Calculated properties

V_O with 2 N substituted for 2 adjacent O near the amorphous SiO2/amorphous InGaZnO4 interface (model 2) (z = 1.3 Å into amorphous InGaZnO4, with z = 0 at interface 2) was studied in r²SCAN (remark: one site in one model; shallow levels aren't counted; the defect moves or rebonds away from this site; includes a wider rearrangement of the stack; a more oxidized form may be more stable), where its stable charge state q at E_F = E_V (amorphous InGaZnO4) equals 6 e.
Within HISS, Ge_Ga with added H near the a-HfO2/a-InGaZnO4 interface (z = 2.9 Å into amorphous InGaZnO4, with z = 0 at interface 1) (remark: one site in one model; shallow levels aren't counted; includes a wider rearrangement of the stack) is found to have a stable charge state q at E_F = E_V (amorphous InGaZnO4) of 2 e and a most stable charge state when E_F lies at the CBM of a-InGaZnO4 of 0.00 e.
Within HSE, V_O with added N near the a-Al2O3/a-InGaZnO4 interface (z = 0.2 Å into amorphous InGaZnO4, with z = 0 at interface 1) (remark: one site in one model; shallow levels aren't counted; the defect moves or rebonds away from this site; includes a wider rearrangement of the stack; a more oxidized form may be more stable; its depth differs with its charge) is found to have a stable charge state q at E_F = E_V (amorphous InGaZnO4) of 5 e.